1. MnGa₂Br₄Cl₄ (C2/m, monoclinic): r2SCAN+U+rVV10 minimum gallium–chlorine bond distance d_min 2.14 Å, minimum gallium–bromine bond distance d_min 2.36 Å, minimum manganese–chlorine bond distance d_min 2.58 Å
2. CsNaAl2Br8 (R-3): r2SCAN+rVV10 minimum aluminum–bromine bond distance d_min 2.31 Å, minimum sodium–bromine bond distance d_min 2.95 Å, minimum cesium–bromine bond distance d_min 3.82 Å
3. CuCrS₂ (P3m1, trigonal): r²SCAN minimum copper–sulfur bond distance d_min 2.20 Å, minimum chromium–sulfur bond distance d_min 2.39 Å
4. Na2LiMnF6 (P21/c): r2SCAN+U minimum manganese–fluorine bond distance d_min 1.86 Å, minimum lithium–fluorine bond distance d_min 1.91 Å, minimum sodium–fluorine bond distance d_min 2.27 Å
5. ordered PdIn₀.₅Ga₀.₅ (P6₃/mmc, hexagonal): r²SCAN minimum palladium–gallium bond distance d_min 2.55 Å, minimum palladium–indium bond distance d_min 2.81 Å
6. Na₂Au (I4/mcm, tetragonal): r²SCAN first-neighbor distance r(Au–Au) 2.81 Å, minimum sodium–gold bond distance d_min 3.04 Å
7. Sr₂Pd₂Al (C2/c, monoclinic): r²SCAN minimum palladium–aluminum bond distance d_min 2.55 Å, minimum strontium–palladium bond distance d_min 3.19 Å
8. Y₃CoGa₃Ge₂ (P-62m, hexagonal): r²SCAN minimum cobalt–gallium bond distance d_min 2.59 Å, minimum gallium–germanium bond distance d_min 2.76 Å, minimum yttrium–cobalt bond distance d_min 2.76 Å
9. Na2HPO3 (P21/c): r²SCAN minimum hydrogen–phosphorus bond distance d_min 1.41 Å, minimum phosphorus–oxygen bond distance d_min 1.52 Å, minimum sodium–oxygen bond distance d_min 2.32 Å
10. Nb2Sn (I4/mmm): r²SCAN first-neighbor distance r(Nb–Nb) 2.87 Å, minimum niobium–tin bond distance d_min 2.97 Å
11. Sc₂Cr₄Zn₃C₃ (C2/c, monoclinic): r²SCAN minimum chromium–carbon bond distance d_min 1.95 Å, minimum scandium–carbon bond distance d_min 2.27 Å, first-neighbor distance r(Zn–Zn) 2.59 Å
12. Rb2AsO3F (Pnma): r²SCAN minimum arsenic–oxygen bond distance d_min 1.66 Å, minimum arsenic–fluorine bond distance d_min 1.81 Å, minimum rubidium–fluorine bond distance d_min 2.79 Å, minimum rubidium–oxygen bond distance d_min 2.82 Å
13. TbFe(CN)₆·4H₂O (Cmcm, orthorhombic): r2SCAN+rVV10 minimum oxygen–hydrogen bond distance d_min 0.97 Å, minimum carbon–nitrogen bond distance d_min 1.16 Å, minimum iron–carbon bond distance d_min 1.89 Å, minimum terbium–oxygen bond distance d_min 2.33 Å
14. Y₂Co₃Ru (R-3m, rhombohedral): r²SCAN minimum cobalt–ruthenium bond distance d_min 2.57 Å, minimum yttrium–cobalt bond distance d_min 2.98 Å
15. Y₉Pt₁₃ (C2/m, monoclinic): r²SCAN minimum yttrium–platinum bond distance d_min 2.83 Å, first-neighbor distance r(Pt–Pt) 2.88 Å
16. CoN2Se2 (C2/m): r2SCAN+rVV10 first-neighbor distance r(N–N) 1.09 Å, minimum cobalt–selenium bond distance d_min 2.36 Å